DFT results

ωB97M-V/SMD//B3LYP-D4 predicts that the intermediate in the aqueous cleavage of the Sn-O bond of SnF3-OSn(OH)3 (a cluster model of SnO2) by F⁻ (3 further explicit waters, etchant at 1 mol/L, a path on which the metal first binds the new group; at this point: with the bond whole and a new group other than water on the metal) has a Sn-O Wiberg bond order (bond to the leaving group) of 0.41, an intrinsic atomic orbital charge on the central Sn of 2.10 e and an intrinsic atomic orbital charge on the leaving O of -0.86 e.